Ga<sub>4</sub>Ni<sub>5</sub>Nb (P4/mmm, No. 123) by r²SCAN => ε″ (interband, 3 eV) 12, ε″ (interband, 5 eV) 11
Y5Zn3 (P4/mmm) by r²SCAN => Y–Zn nearest-neighbor distance 3.08 Å
Ni<sub>12</sub>FeAs<sub>3</sub> (P4/mmm, No. 123) by r²SCAN => Fe-3d N(E<sub>F</sub>) per eV per Fe atom 0.18, Ni-3d N(E<sub>F</sub>) per eV per Ni atom 0.92, As-4s N(E<sub>F</sub>) per eV per As atom 0.052, As-4p N(E<sub>F</sub>) per eV per As atom 0.38
Ir<sub>5</sub>Y<sub>2</sub>GeB<sub>2</sub> (P4/mbm, No. 127) by r²SCAN => number of electrons in occupied 4p states per Ge atom 2.9, centre of gravity of the occupied Ge 4p states with respect to the Fermi energy -4.54 eV, number of electrons in occupied 2p states per B atom 2.5, centre of gravity of the occupied B 2p states with respect to the Fermi energy -4.98 eV